Calculated properties

When the reaction Al-O + HF → Al-F + H-O of one molecule with one Al-O bond in a-Al$_2$O$_3$ (in the product state for one representative 1.74 Å Al–O bond, attacked Al initially coordinated by 4 O, leaving O by 3 Al at 114° and 116° to that bond) is calculated with r2SCAN+rVV10 (remark: a learned potential made the glass; other bonds change too; the molecule splits at another bond first; the attacked bond doesn't fully break), the q$_{Bader}$(attacked Al) is 2.51 e, the net atomic charge of the leaving O from Bader analysis is -1.52 e, the Bader charge of the fluorine from the molecule is -0.88 e and the transferred-H Bader charge is 0.63 e.

When the $\mathrm{V_{O}}$ defect in bixbyite In$_2$O$_3$ (total magnetic moment 0 μB for q = +2 and 1 μB for q = +1) is calculated with HISS (remark: such values missed their lab check), the Franck–Condon relaxation energy in charge state +2 after a vertical transition from charge state +1 is 0.80 eV, the Huang–Rhys factor in charge state +2, starting from the geometry of charge state +1 is 26, the accepting-mode phonon energy ħΩ for charge state +2, along the +2/+1 configuration coordinate is 25 meV and the accepting-mode phonon energy ħΩ for charge state +1, along the +2/+1 configuration coordinate is 21 meV.

We ran LDA on wurtzite AlN with Ga on 8.33% of the cation sites and Y on 8.33% of the cation sites (stress-free, one quasi-random Al40Ga4Y4N48 cell) and found that its longitudinal bulk acoustic wave velocity along the c axis, open circuit is 9.62 km s⁻¹.

When AlCl3 adsorbed on a full inhibitor layer of (dimethylamino)trimethylsilane (bound by SiMe3(NMe2) → SiC5H14N* + ½ H2; 1.9 per nm²) on clean Ru(0001) (1.57 nm² surface unit cell) is calculated with transition-state theory on optB88-vdW//r2SCAN+rVV10 (remark: not checked against measurements; the inhibitors move aside, over an unknown barrier; with estimated vibrations), the Arrhenius desorption activation energy of the intact molecule at 250 °C is 1.37 eV, the common logarithm of k$_{des}$ in s⁻¹ for the molecularly adsorbed species leaving intact at 150 °C is 0.1, the common logarithm of k$_{des}$ in s⁻¹ for the molecularly adsorbed species leaving intact at 250 °C is 3.3 and the common logarithm of k$_{des}$ in s⁻¹ for the molecularly adsorbed species leaving intact at 350 °C is 5.4.